Relaxed structures from a DFT study of an N vacancy near the interface of Si3N4 on Si(111)

They can include metastable forms and reference structures, such as a clean host or a free molecule. Learned potentials proposed many of the starting structures, and made any amorphous part.

A periodic cell (H25N82Si172, charge +3), relaxed in r2SCAN:
279
Lattice="11.5491 0 0 0 13.3358 0 -0.9832 0.6514 26.3475" pbc="T T T"
Si 7.437 6.506 0.436
Si 11.145 6.69 0.449
Si 1.617 3.402 0.48
Si 3.618 6.934 0.54
Si 1.795 10.184 0.638
Si 11.22 0.319 0.719
Si 5.274 3.613 0.684
Si 5.693 10.219 0.708
Si 3.489 0.2 0.775
Si 9.325 10.245 0.913
Si 9.347 3.39 0.991
Si 7.498 0.192 1.146
Si 1.657 5.702 1.174
Si 11.328 9.008 1.247
Si 7.488 8.862 1.387
Si 5.46 5.777 1.518
Si 3.704 9.108 1.452
Si 1.582 12.404 1.497
Si 3.499 2.401 1.576
Si 7.268 2.488 1.614
Si 9.342 5.676 1.594
Si 5.475 12.42 1.55
Si 11.345 2.424 1.715
Si 9.445 12.424 1.798
Si 1.674 5.696 3.653
Si 11.33 9.017 3.702
Si 7.454 8.985 3.783
Si 3.639 9.056 3.806
Si 3.561 2.394 3.913
Si 7.387 2.427 3.946
Si 9.354 5.72 3.925
Si 5.515 5.755 3.876
Si 1.631 12.396 3.861
Si 5.487 12.415 3.886
Si 11.305 2.385 4.018
Si 9.429 12.393 4.076
Si 1.701 7.91 4.534
Si 3.576 4.632 4.633
Si 9.411 7.96 4.62
Si 3.581 11.277 4.617
Si 7.432 11.252 4.606
Si 1.68 1.26 4.746
Si 5.495 1.292 4.723
Si 7.426 4.636 4.716
Si 11.329 4.639 4.652
Si 5.536 7.964 4.675
Si 11.341 11.209 4.687
Si 9.338 1.308 4.754
Si 1.696 7.904 6.924
Si -0.254 4.606 7.013
Si 3.59 4.597 7.014
Si 9.381 7.938 6.979
Si 5.519 7.953 7.023
Si -0.233 11.265 7.023
Si 3.593 11.269 6.956
Si 7.415 11.275 6.975
Si 1.678 1.265 7.086
Si 5.513 1.281 7.067
Si 9.339 1.278 7.097
Si 7.443 4.615 7.055
Si 1.7 10.138 7.723
Si 9.361 10.171 7.721
Si 1.661 3.508 7.848
Si -0.227 6.827 7.76
Si 3.613 6.81 7.801
Si 7.445 6.841 7.796
Si 5.509 10.184 7.806
Si -0.256 13.507 7.85
Si 3.615 13.463 7.814
Si 5.537 3.51 7.867
Si 9.366 3.497 7.867
Si 7.417 13.483 7.882
Si 1.693 10.167 10.044
Si 9.349 10.164 10.04
Si -0.231 6.805 10.103
Si 7.416 6.818 10.14
Si 3.627 13.444 10.145
Si 1.644 3.503 10.217
Si 5.567 3.493 10.247
Si 9.345 3.463 10.238
Si 3.631 6.77 10.165
Si 5.5 10.179 10.164
Si -0.257 13.538 10.218
Si 7.404 13.469 10.273
Si -0.242 9.068 10.721
Si 3.612 2.346 10.842
Si 3.572 9.013 10.841
Si 9.364 5.726 10.872
Si 7.451 9.052 10.852
Si 9.384 12.347 10.906
Si 1.691 12.378 10.896
Si 1.69 5.74 11.001
Si -0.273 2.432 11.122
Si 5.556 5.709 11.11
Si 5.482 12.35 11.128
Si 7.452 2.339 11.174
Si -0.276 9.052 13.006
Si 3.596 2.324 13.134
Si 9.351 5.781 13.185
Si 3.49 9.024 13.152
Si 7.393 9.061 13.168
Si 9.386 12.31 13.23
Si 1.666 12.426 13.235
Si 1.779 5.772 13.38
Si -0.299 2.559 13.549
Si 5.595 5.704 13.545
Si 7.464 2.289 13.643
Si 5.413 12.307 13.563
Si 9.367 8.025 13.875
Si -0.184 11.211 13.932
Si 1.66 1.344 14.048
Si 5.442 8.054 14.015
Si 7.456 11.221 14.05
Si 3.65 4.456 14.093
Si 1.551 8.027 14.054
Si -0.246 5.027 14.208
Si 3.407 11.112 14.169
Si 9.545 1.053 14.291
Si 7.645 4.642 14.349
Si 5.314 1.206 14.351
H 7.634 11.015 15.52
N 9.69 8.208 15.587
N 3.519 3.872 15.695
N 5.378 8.611 15.653
N 0.171 11.181 15.705
N 1.938 1.443 15.755
H 7.097 2.136 15.795
N -0.535 5.861 15.815
N 1.055 8.387 15.783
N 3.018 10.411 15.807
N 9.856 13.576 15.854
N 8.098 4.805 16.038
H 9.355 9.086 15.973
N 4.766 1.235 16.072
Si 3.325 2.24 16.328
Si -0.419 7.596 16.306
H 6.109 8.23 16.253
Si 1.369 10.039 16.302
H 1.446 0.855 16.425
Si 9.725 5.006 16.645
Si 4.318 9.529 16.635
H -0.283 3.19 16.682
Si -0.618 12.38 16.657
N 7.161 2.239 16.808
N 10.284 3.385 16.843
Si 8.749 13.373 17.19
Si 7.106 3.936 17.261
Si 4.021 4.397 17.28
N 7.033 13.013 17.255
Si 5.933 1.154 17.377
N 5.63 4.607 17.497
H 3.214 7.622 17.534
H 8.203 7.894 17.529
H 3.414 12.267 17.495
H 1.994 5.441 17.662
N 5.218 10.556 17.663
N 9.644 11.902 17.653
N 3.616 8.517 17.816
N 0.569 13.033 17.799
N 3.237 2.88 17.901
N 2.934 5.542 18.03
N 10.862 8.192 18.024
Si 6.603 11.505 18.022
N 9.608 5.835 18.155
Si 9.654 2.716 18.28
H 0.054 13.733 18.347
N 9.399 1.036 18.429
Si 9.285 7.457 18.4
N 7.836 10.364 18.528
N 3.157 12.036 18.451
N 8.184 3.619 18.633
Si 1.533 12.058 18.815
H 10.068 5.389 18.941
N 5.118 1.434 19.014
Si 0.102 9.403 18.992
H 0.142 3.547 19.149
Si 9.222 11.221 19.133
Si 4.455 11.122 19.166
Si 4.443 8.367 19.31
N -0.584 2.895 19.423
N 6.133 8.109 19.354
H 7.335 1.084 19.522
Si 3.749 2.553 19.459
N 5.851 12.08 19.452
Si 3.068 5.579 19.743
Si 7.338 9.258 19.679
Si 8.69 0.674 19.941
H 1.583 1.897 19.924
N 8.485 7.788 19.992
N 10.355 10.181 19.983
Si 7.79 4.179 20.168
N 3.713 7.118 20.157
Si 5.587 13.593 20.169
N 4.051 4.162 20.27
N 6.603 5.414 20.274
N 1.251 9.082 20.258
N 4.146 9.807 20.27
N 8.58 12.334 20.302
N 2.426 1.951 20.495
N 1.5 6.139 20.507
Si 6.836 7.011 20.461
N 1.487 12.041 20.503
Si 2.2 7.709 20.796
H 9.085 7.886 20.819
N 9.286 4.527 20.924
Si 10.381 3.163 20.996
N 9.177 1.821 21.148
N 6.769 3.237 21.222
Si 5.502 4.415 21.213
N 7.196 9.945 21.213
N 4.378 12.988 21.272
Si 1.381 10.511 21.374
N 6.593 0.647 21.559
Si 7.741 11.559 21.715
Si 2.793 12.543 21.662
N 0.344 3.923 21.773
Si 10.218 10.11 21.776
Si 0.661 5.588 21.887
Si 7.617 1.969 21.967
Si 3.777 9.651 22.036
N 6.536 7.36 22.131
Si 2.075 1.963 22.214
N 2.689 8.292 22.35
N 2.762 10.952 22.328
Si 9.429 5.047 22.512
N 10.708 6.219 22.51
Si 6.608 8.978 22.546
N 0.163 10.417 22.502
N 9.131 11.18 22.59
Si 5.505 13.156 22.578
N 9.611 8.708 22.748
N 2.434 13.689 22.806
N 5.185 5 22.858
N 6.53 11.894 23.009
H 2.613 5.497 23.079
N 5.079 9.54 23.075
N 0.6 1.93 23.187
N 3.338 2.709 23.247
N 8.054 5.51 23.31
N 1.692 5.895 23.265
N 9.959 3.63 23.4
Si 6.457 6.119 23.375
Si 0.109 3.54 23.479
Si 10.482 7.483 23.641
N 7.816 1.923 23.663
Si 1.968 7.553 23.759
Si 8.911 9.935 23.785
N 4.98 0.598 24.017
Si 3.316 1.105 24.045
Si 4.393 3.873 23.993
N 0.423 8.211 24.138
N 7.295 9.541 24.079
Si 5.947 10.657 24.072
Si 0.202 9.948 24.172
Si 6.366 1.56 24.565
Si 9.128 2.683 24.577
Si 0.591 1.721 24.894
N 5.607 3.018 24.88
H 3.912 7.995 24.942
N 10.184 10.191 24.896
Si 8.354 5.709 24.988
H 2.053 11.193 24.958
N 6.73 6.455 25.143
N 9.68 6.882 25.12
N 0.639 3.503 25.158
H 6.293 3.698 25.206
N 2.968 7.68 25.15
H 4.959 12.269 25.219
N 10.355 1.481 25.349
H 3.32 5.563 25.309
N 1.152 10.839 25.255
H 10.149 11.13 25.276
N 2.17 1.019 25.393
N 3.858 4.707 25.381
N 5.057 11.264 25.375
N 8.545 4.047 25.595
H 7.675 13.352 25.592
H 8.142 11.289 25.827
N 7.085 0.793 25.865

A periodic cell (H25N82Si172, charge -1), relaxed in r2SCAN:
279
Lattice="11.5491 0 0 0 13.3358 0 -0.9832 0.6514 26.3475" pbc="T T T"
Si 1.603 3.381 0.493
Si 7.411 6.507 0.466
Si 11.129 6.681 0.471
Si 3.605 6.926 0.56
Si 1.778 10.184 0.639
Si 3.474 0.179 0.748
Si 11.206 0.31 0.724
Si 5.26 3.597 0.701
Si 5.672 10.216 0.725
Si 9.31 10.236 0.92
Si 9.326 3.388 1.003
Si 7.475 0.179 1.137
Si 1.635 5.685 1.174
Si 11.311 9.001 1.248
Si 7.463 8.857 1.384
Si 5.427 5.758 1.529
Si 3.673 9.1 1.45
Si 1.56 12.393 1.483
Si 3.477 2.372 1.566
Si 7.247 2.471 1.61
Si 9.311 5.666 1.6
Si 5.449 12.413 1.551
Si 11.311 2.41 1.715
Si 9.421 12.42 1.794
Si 1.677 5.688 3.661
Si 11.33 9.012 3.708
Si 7.454 8.983 3.784
Si 3.64 9.052 3.809
Si 3.563 2.379 3.912
Si 7.389 2.414 3.948
Si 5.516 5.743 3.888
Si 9.357 5.711 3.933
Si 1.635 12.39 3.853
Si 5.486 12.415 3.887
Si 11.309 2.377 4.023
Si 9.433 12.392 4.072
Si 1.698 7.903 4.532
Si 3.572 4.612 4.629
Si 11.324 4.625 4.649
Si 9.404 7.95 4.614
Si 3.577 11.269 4.608
Si 7.427 11.253 4.587
Si 1.675 1.246 4.74
Si 5.489 1.284 4.726
Si 7.423 4.622 4.716
Si 5.532 7.953 4.669
Si 11.338 11.206 4.679
Si 9.336 1.301 4.755
Si 1.712 7.905 6.927
Si -0.237 4.601 7.012
Si 3.607 4.591 7.015
Si 9.395 7.938 6.975
Si 5.538 7.952 7.019
Si -0.216 11.264 7.018
Si 3.612 11.27 6.951
Si 7.432 11.284 6.956
Si 1.694 1.253 7.083
Si 5.526 1.279 7.077
Si 9.355 1.276 7.105
Si 7.46 4.611 7.059
Si -0.219 6.82 7.748
Si 1.712 10.142 7.714
Si 9.362 10.175 7.695
Si 1.673 3.491 7.832
Si 3.629 6.803 7.789
Si 7.457 6.838 7.791
Si 5.531 10.185 7.783
Si 3.622 13.456 7.817
Si 5.549 3.506 7.869
Si 9.378 3.493 7.869
Si -0.245 13.5 7.851
Si 7.425 13.483 7.886
Si 1.723 10.172 10.036
Si 9.367 10.177 10.011
Si -0.204 6.809 10.09
Si 7.451 6.823 10.141
Si 5.549 10.19 10.14
Si 1.675 3.489 10.199
Si 9.378 3.469 10.247
Si 3.667 6.777 10.154
Si 3.648 13.438 10.155
Si -0.229 13.53 10.226
Si 5.599 3.499 10.256
Si 7.431 13.474 10.289
Si -0.238 9.079 10.665
Si 3.64 2.341 10.831
Si 3.62 9.028 10.794
Si 9.389 5.73 10.873
Si 7.482 9.055 10.852
Si 9.403 12.345 10.907
Si 1.709 12.37 10.922
Si 1.719 5.723 10.953
Si -0.247 2.425 11.121
Si 5.586 5.715 11.11
Si 5.502 12.347 11.135
Si 7.481 2.347 11.186
Si -0.21 9.063 12.938
Si 3.652 2.326 13.127
Si 3.601 9.074 13.09
Si 9.426 5.803 13.192
Si 7.477 9.067 13.179
Si 9.447 12.296 13.235
Si 1.848 5.774 13.31
Si 1.692 12.411 13.271
Si -0.249 2.557 13.557
Si 5.656 5.729 13.56
Si 5.425 12.292 13.579
Si 7.526 2.314 13.675
Si 1.667 8.049 13.864
Si 9.457 8.041 13.883
Si 1.705 1.341 14.032
Si 5.505 8.084 14.014
Si -0.15 11.168 13.979
Si 7.489 11.237 14.036
Si 3.699 4.465 14.058
Si -0.169 5.031 14.181
Si 3.403 11.087 14.238
Si 9.578 1.039 14.294
Si 5.367 1.2 14.335
Si 7.715 4.689 14.377
N 1.229 8.376 15.51
H 7.669 11.03 15.507
N 9.798 8.215 15.594
N 5.431 8.661 15.645
N 1.983 1.455 15.741
N 3.562 3.888 15.671
N 0.114 11.089 15.726
H 7.111 2.202 15.817
N -0.433 5.882 15.775
N 3.042 10.418 15.837
N 9.862 13.559 15.858
H 9.523 9.119 15.969
N 4.814 1.242 16.06
N 8.164 4.897 16.085
Si -0.205 7.684 16.187
H 6.176 8.308 16.242
Si 3.374 2.249 16.297
H 1.558 0.779 16.387
Si 4.331 9.565 16.618
Si 1.267 9.923 16.553
H -0.272 3.191 16.668
Si 9.826 5.096 16.655
Si -0.579 12.351 16.66
N 7.164 2.305 16.831
N 10.309 3.436 16.847
Si 8.789 13.366 17.209
Si 7.133 4.011 17.265
Si 4.047 4.416 17.259
N 7.064 13.024 17.281
Si 5.969 1.171 17.377
N 5.649 4.68 17.491
H 3.193 7.655 17.494
H 3.608 12.398 17.549
H 1.996 5.437 17.638
N 0.152 8.783 17.582
N 5.26 10.544 17.692
N 9.68 11.927 17.709
N 0.68 13.01 17.672
H 8.781 8.053 17.81
N 3.643 8.519 17.787
N 3.297 2.889 17.87
N 2.93 5.526 18.026
Si 6.638 11.496 18.049
N 9.946 5.892 18.213
H 0.316 13.771 18.245
Si 9.657 2.766 18.273
N 9.38 1.088 18.425
Si 1.618 11.782 18.524
N 3.285 12.201 18.495
N 8.211 3.723 18.64
N 7.861 10.345 18.57
H 10.537 5.342 18.828
Si 9.559 7.398 18.871
N 5.14 1.439 19.013
H 0.256 3.372 19.175
Si -0.228 8.848 19.246
Si 4.475 11.154 19.169
Si 9.251 11.207 19.164
Si 4.421 8.38 19.289
Si 3.758 2.555 19.438
N -0.61 2.929 19.441
N 6.111 8.106 19.369
N 5.91 12.063 19.493
H 7.343 1.088 19.564
Si 3.06 5.569 19.735
Si 7.345 9.223 19.71
Si 8.707 0.68 19.94
H 1.827 1.337 19.95
N 3.698 7.114 20.139
N 10.302 10.146 20.057
Si 7.774 4.209 20.187
N 8.374 7.704 20.216
Si 5.57 13.578 20.162
N 4.032 4.146 20.278
N 6.555 5.413 20.323
N 1.151 8.972 20.331
N 4.114 9.812 20.261
N 1.518 11.928 20.327
N 8.601 12.341 20.33
N 2.435 1.973 20.463
N 1.507 6.101 20.535
Si 6.733 7.014 20.525
Si 2.197 7.68 20.825
Si 10.363 3.174 21.003
N 9.261 4.53 20.964
H 8.872 7.859 21.106
N 9.167 1.826 21.166
N 6.759 3.231 21.218
Si 5.475 4.388 21.232
N 7.162 9.936 21.24
Si 1.299 10.495 21.289
N 4.355 12.936 21.251
N 6.543 0.659 21.569
Si 2.738 12.487 21.557
Si 7.712 11.558 21.717
N 0.325 3.916 21.802
Si 10.165 10.123 21.81
Si 0.648 5.579 21.913
Si 7.595 1.958 21.963
Si 3.73 9.664 22.025
Si 2.036 1.962 22.177
N 6.402 7.365 22.195
N 2.674 10.928 22.301
N 2.729 8.247 22.371
Si 9.403 5.051 22.543
N 10.692 6.215 22.536
N 0.121 10.451 22.495
Si 6.54 8.99 22.573
N 9.077 11.179 22.634
Si 5.459 13.136 22.559
N 2.383 13.666 22.711
N 9.572 8.703 22.786
N 5.157 4.958 22.882
N 6.514 11.912 23.023
H 2.592 5.495 23.109
N 5.027 9.602 23.083
N 0.564 1.912 23.182
N 3.288 2.687 23.235
N 8.022 5.535 23.324
N 1.671 5.892 23.294
N 9.932 3.639 23.435
Si 6.406 6.109 23.409
Si 0.079 3.521 23.499
N 7.78 1.917 23.666
Si 10.467 7.487 23.662
Si 1.964 7.556 23.769
Si 8.866 9.93 23.818
Si 3.252 1.054 23.988
Si 4.35 3.835 24.003
N 4.92 13.905 23.997
N 0.414 8.225 24.127
N 7.243 9.542 24.108
Si 5.914 10.685 24.084
Si 0.184 9.966 24.152
Si 6.321 1.518 24.548
Si 9.092 2.677 24.587
Si 0.558 1.692 24.886
N 5.558 2.968 24.884
N 10.165 10.184 24.904
H 2.021 11.212 24.95
Si 8.325 5.71 25.008
H 3.889 8.015 24.96
N 9.662 6.876 25.138
N 0.626 3.471 25.167
H 6.243 3.647 25.212
N 6.699 6.445 25.172
N 2.957 7.666 25.166
H 4.913 12.284 25.237
N 10.32 1.465 25.346
H 3.333 5.559 25.318
N 1.128 10.844 25.251
H 10.132 11.12 25.294
N 2.133 0.964 25.358
N 3.837 4.683 25.392
N 5.035 11.282 25.396
N 8.503 4.04 25.601
H 7.647 13.317 25.584
N 7.035 0.744 25.846
H 8.132 11.284 25.833

A periodic cell (H25N82Si172, charge -1), relaxed in r2SCAN:
279
Lattice="11.5491 0 0 0 13.3358 0 -0.9832 0.6514 26.3475" pbc="T T T"
Si 1.612 3.416 0.501
Si 7.431 6.522 0.452
Si 11.14 6.687 0.47
Si 3.617 6.938 0.537
Si 1.793 10.19 0.635
Si 11.229 0.327 0.72
Si 5.277 3.615 0.704
Si 5.674 10.226 0.715
Si 3.486 0.214 0.79
Si 9.319 10.252 0.917
Si 9.342 3.394 1.008
Si 7.498 0.197 1.145
Si 1.648 5.708 1.182
Si 11.318 9.011 1.227
Si 7.471 8.87 1.374
Si 3.683 9.104 1.446
Si 5.442 5.778 1.519
Si 1.573 12.4 1.482
Si 5.467 12.425 1.546
Si 3.486 2.405 1.586
Si 7.257 2.485 1.614
Si 9.321 5.674 1.6
Si 11.326 2.421 1.72
Si 9.441 12.431 1.796
Si 1.679 5.688 3.665
Si 11.329 9.008 3.696
Si 3.639 9.045 3.805
Si 7.454 8.979 3.778
Si 3.565 2.385 3.926
Si 5.516 5.744 3.882
Si 9.356 5.707 3.933
Si 1.635 12.384 3.852
Si 5.492 12.409 3.883
Si 7.39 2.41 3.95
Si 11.311 2.372 4.027
Si 9.436 12.384 4.074
Si 1.693 7.901 4.53
Si 3.573 4.615 4.635
Si 11.323 4.621 4.65
Si 9.403 7.945 4.611
Si 7.429 11.244 4.59
Si 3.579 11.263 4.601
Si 1.676 1.24 4.742
Si 5.49 1.277 4.725
Si 7.42 4.617 4.715
Si 5.531 7.95 4.667
Si 11.34 11.196 4.679
Si 9.337 1.293 4.753
Si 1.702 7.89 6.923
Si 3.604 11.254 6.945
Si -0.246 4.585 7.014
Si 3.599 4.575 7.017
Si 5.526 7.935 7.018
Si 9.386 7.921 6.972
Si -0.221 11.246 7.017
Si 7.424 11.26 6.962
Si 1.687 1.236 7.085
Si 5.522 1.259 7.075
Si 9.349 1.256 7.101
Si 7.449 4.592 7.057
Si -0.229 6.805 7.748
Si 1.704 10.123 7.715
Si 9.36 10.155 7.697
Si 1.663 3.474 7.834
Si 3.614 6.783 7.786
Si 7.445 6.818 7.785
Si 5.513 10.165 7.786
Si 3.616 13.438 7.816
Si 5.539 3.484 7.868
Si 9.368 3.471 7.864
Si -0.252 13.481 7.851
Si 7.421 13.46 7.882
Si 1.712 10.143 10.038
Si 9.362 10.146 10.014
Si 3.64 6.739 10.148
Si -0.224 6.782 10.092
Si 7.428 6.791 10.131
Si 5.519 10.155 10.146
Si 9.359 3.432 10.241
Si 1.655 3.458 10.203
Si 3.637 13.413 10.154
Si -0.242 13.501 10.225
Si 5.581 3.463 10.254
Si 7.423 13.438 10.283
Si -0.242 9.049 10.684
Si 3.62 2.312 10.841
Si 3.59 8.977 10.807
Si 7.463 9.028 10.825
Si 9.367 5.694 10.855
Si 1.698 12.343 10.918
Si 9.396 12.311 10.914
Si 1.691 5.69 10.96
Si -0.268 2.393 11.124
Si 5.561 5.68 11.096
Si 5.491 12.317 11.129
Si 7.461 2.305 11.182
Si -0.247 9.028 12.962
Si 3.618 2.284 13.139
Si 3.528 8.971 13.109
Si 7.434 9.032 13.14
Si 9.372 5.743 13.169
Si 9.435 12.257 13.246
Si 1.784 5.699 13.325
Si 1.687 12.377 13.268
Si 5.611 5.678 13.537
Si -0.285 2.508 13.562
Si 5.429 12.257 13.571
Si 7.489 2.248 13.668
Si 9.399 7.986 13.834
Si 1.568 7.945 13.929
Si 5.483 8.03 13.99
Si -0.152 11.146 13.994
Si 7.48 11.187 14.037
Si 1.676 1.304 14.057
Si 3.656 4.424 14.068
Si -0.242 4.969 14.19
Si 3.426 11.03 14.159
Si 9.555 0.993 14.309
Si 7.651 4.618 14.337
Si 5.322 1.157 14.359
N 9.719 8.167 15.543
H 7.654 10.977 15.507
N 1.102 8.257 15.615
N 5.473 8.623 15.617
N 3.524 3.866 15.685
N 0.194 11.077 15.748
N 1.948 1.431 15.764
H 7.055 2.191 15.816
N -0.533 5.825 15.778
N 3.073 10.308 15.765
H 9.412 9.059 15.921
N 9.86 13.511 15.866
N 8.08 4.834 16.032
N 4.769 1.216 16.08
Si -0.364 7.574 16.249
H 6.221 8.253 16.2
Si 3.335 2.233 16.327
Si 1.441 9.84 16.342
H 1.512 0.782 16.43
Si 9.711 5.049 16.643
Si 4.384 9.499 16.613
H -0.317 3.223 16.685
Si -0.579 12.312 16.695
N 7.108 2.299 16.828
N 10.248 3.413 16.839
Si 8.78 13.325 17.221
Si 7.078 3.991 17.262
Si 4.003 4.413 17.27
N 7.044 13.031 17.283
Si 5.936 1.16 17.393
N 5.604 4.676 17.504
H 3.321 7.56 17.538
H 3.201 12.112 17.526
H 8.346 8.105 17.579
N 5.214 10.575 17.646
H 1.961 5.454 17.673
N 9.67 11.898 17.728
N 3.759 8.443 17.794
N 0.617 13.05 17.751
N 3.247 2.893 17.895
N -0.548 8.29 17.942
N 2.906 5.543 18.031
N 9.637 5.947 18.122
Si 6.577 11.531 18.056
H 0.148 0.485 18.231
Si 9.621 2.739 18.27
N 9.359 1.065 18.427
Si 9.437 7.604 18.409
N 2.993 11.865 18.489
N 8.176 3.689 18.629
Si 0.572 9.584 18.591
N 7.807 10.428 18.574
H 9.938 5.438 18.948
Si 1.315 11.894 18.878
N 5.1 1.455 19.028
H 0.154 3.514 19.127
Si 4.388 11.101 19.134
Si 9.232 11.218 19.227
Si 4.51 8.355 19.323
N -0.616 2.922 19.408
N 6.2 8.128 19.386
N 5.756 12.111 19.44
Si 3.746 2.583 19.462
H 7.313 1.168 19.553
Si 3.058 5.601 19.743
Si 7.398 9.291 19.72
Si 8.656 0.708 19.945
H 1.704 1.562 19.971
N 8.546 7.81 20.019
N 1.358 9.157 20.148
N 10.176 10.158 20.126
Si 7.777 4.212 20.174
N 3.73 7.119 20.157
Si 5.519 13.602 20.19
N 4.042 4.186 20.279
N 6.601 5.451 20.291
N 4.19 9.788 20.277
N 8.524 12.39 20.349
N 2.442 2.001 20.517
N 1.495 6.177 20.498
Si 6.908 7.039 20.479
N 1.407 12.136 20.584
Si 2.205 7.759 20.752
H 9.149 7.937 20.837
N 9.272 4.559 20.93
Si 10.37 3.195 20.978
N 9.159 1.862 21.149
N 6.756 3.273 21.228
Si 5.493 4.454 21.217
N 7.191 9.971 21.258
Si 1.32 10.539 21.332
N 4.332 13.011 21.311
N 6.533 0.697 21.573
Si 2.739 12.547 21.685
N 0.309 3.964 21.763
Si 10.155 10.126 21.805
Si 7.746 11.579 21.761
Si 0.638 5.626 21.864
Si 7.593 1.992 21.963
Si 3.756 9.66 22.019
Si 2.09 1.979 22.229
N 6.559 7.382 22.152
N 2.667 8.289 22.339
N 2.726 10.945 22.308
Si 9.424 5.069 22.521
N 10.688 6.254 22.512
N 0.139 10.361 22.504
Si 6.597 9.001 22.57
Si 5.472 13.18 22.592
N 9.107 11.219 22.691
N 9.558 8.722 22.831
N 2.419 13.708 22.841
N 5.18 5.027 22.869
N 6.499 11.923 23.028
H 2.583 5.492 23.062
N 5.051 9.549 23.083
N 0.612 1.985 23.192
N 3.345 2.73 23.257
N 8.045 5.509 23.328
N 1.665 5.89 23.258
N 9.96 3.666 23.425
Si 6.459 6.143 23.385
Si 0.112 3.592 23.48
N 7.815 1.939 23.661
Si 10.454 7.5 23.666
Si 1.952 7.554 23.747
Si 8.884 9.961 23.85
N 4.968 0.617 24.047
Si 4.401 3.892 24.002
Si 3.309 1.126 24.066
N 7.255 9.568 24.125
Si 5.907 10.678 24.078
N 0.41 8.2 24.168
Si 0.192 9.939 24.171
Si 6.368 1.571 24.567
Si 9.129 2.699 24.58
Si 0.591 1.763 24.898
N 5.621 3.036 24.878
H 3.904 7.977 24.927
N 10.188 10.201 24.943
Si 8.345 5.706 25.007
H 2.062 11.161 24.951
N 9.675 6.866 25.147
N 2.96 7.666 25.14
N 0.634 3.536 25.17
H 6.31 3.713 25.204
N 6.726 6.464 25.158
N 1.153 10.832 25.25
H 4.913 12.288 25.228
N 10.359 1.499 25.347
H 3.326 5.567 25.326
H 10.176 11.155 25.289
N 2.162 1.053 25.409
N 3.86 4.709 25.397
N 5.012 11.282 25.379
N 8.529 4.045 25.608
H 7.669 13.353 25.587
H 8.135 11.308 25.834
N 7.093 0.803 25.864
